Computed values

compound	case	functional	remark	result
pristine (010) facet of β-phase Ga2O3	C atom (bonded to 2 H, C and S) of intact adsorbed EtSH, coverage 0.73 per nm²	PBEsol ΔSCF on r2SCAN+rVV10 geometries	not checked against measurements; the surface is metastable, as it has a lower form; at best metastable, as a reacted form is lower	C 1s core-level shift vs. C bonded to 2 H, C and S in gas-phase EtSH 0.08 eV
nitrided SiO2 on the polar faces of 4H-SiC	C atom (bonded to 4 Si at 1.83 to 1.90 Å; 2.2 Å from the defect's centre; 4.0 Å into the 4H-SiC from the interface at the Si face (0001) of 4H-SiC) at interstitial H (charge -1; 2.5 Å into the 4H-SiC from the interface at the Si face (0001) of 4H-SiC) in a stack	r2SCAN ΔSCF on HSE06 geometries	atoms' shifts narrowly missed their lab check; one small model of the interface	C 1s binding energy shift with respect to the average in the interior of defect-free 4H-SiC -0.96 eV
β-Si3N4(0001) termination carrying 6.0 NH2 + 6.0 NH per nm²	C atom (in a molecule with no bond to the surface; bonded to 2 H and 2 C) of intact adsorbed EtCOOH, coverage 0.67 per nm²	PBEsol ΔSCF on r2SCAN+rVV10 geometries	not checked against measurements	core-level C 1s binding-energy shift (relative to C bonded to 2 H and 2 C in gaseous EtCOOH) -1.90 eV
unfunctionalized (10-10) face of ZnO in the wurtzite structure	C atom (in C2H5; bonded to 2 H and C, and to Zn of the surface) of the adsorbed product of the step ZnEt2 → ZnEt* + Et*, coverage 0.75 per nm²	PBEsol ΔSCF on r2SCAN+rVV10 geometries	not checked against measurements; the product may have lower forms	C 1s chemical shift relative to C bonded to 2 H, C and Zn in gas-phase Zn(C2H5)2 -1.26 eV
monoclinic HfO2(001) after amination, with bridge-bonded NH2 at 3.8 nm⁻² and bridge-bonded OH at 3.8 nm⁻²	C atom (in C5HF6O2; bonded to H and 2 C) of reacted hexafluoroacetylacetone (enol) (split into C5HF6O2 (on Hf) and H (on O)), coverage 0.95 per nm²	PBEsol ΔSCF on r2SCAN+rVV10 geometries	not checked against measurements; the surface is metastable, as it has a lower form; other products may be lower	C 1s core-electron binding energy shift (ΔCEBE) relative to C bonded to H and 2 C in the free Hhfac molecule -2.57 eV
Ru(0001), with a quarter layer of O in hcp hollows (2×2)	C atom (bonded to 2 H, N and C) of intact adsorbed (3-aminopropyl)triethoxysilane, coverage 0.57 per nm²	RPBE ΔSCF on r2SCAN+rVV10 geometries	not checked against measurements	core-level C 1s binding-energy shift (relative to C bonded to 2 H, N and C in gaseous APTES, after adding the adsorbate-free surface's work function) 0.06 eV
OCH3-terminated α-cristobalite SiO2(101) (4.9 OCH3/nm²)	C atom (in CO; bonded to O, and to O and C of the surface) of reacted CO (turned into C2H3O (with CH3 from the slab, on O)), coverage 0.61 per nm²	HSE06 ΔSCF on r2SCAN+rVV10 geometries	not checked against measurements; other products may be lower; less sure, as electrons probably drifted into a level that the hole pulls down	C 1s BE shift (reference: C attached to O in CO vapor) -2.50 eV
bare anatase TiO2(101)	C atom (bonded to 3 H and C) of intact adsorbed EtCOOH, coverage 0.86 per nm²	HSE06 ΔSCF on r2SCAN+rVV10 geometries	not checked against measurements	core-level C 1s binding-energy shift relative to C bonded to 3 H and C in gaseous EtCOOH -0.37 eV